Simulation summary

## Pt(111) (clean surface), reaction C4H7O* → C3H7* + CO* at a full inhibitor layer of butanal (bound by butanal → C4H7O* + ½ H2; 5.4 per nm²), 1.67 nm² supercell
r2SCAN+rVV10 results
remark: the reference surface relaxed to a lower form
net Bader charge of the reacting Pt atom at the TS: 0.08 e